When H migration by the interstitial mechanism in Ta4N5 [I4/m] (no tunneling, in the fastest direction, nearly isotropic, under 1 bar of H2, as if the solution stayed dilute and no compound formed) is calculated with RPBE + harmonic transition-state theory on rescaled r2SCAN geometries and vibrations (remark: not checked against measurements), the log10 permeability in atoms/(m·s) at 100 °C is -25.2, the log10 permeability in atoms/(m·s) at 400 °C is -5.2 and the log10 permeability in atoms/(m·s) at 800 °C is 4.0.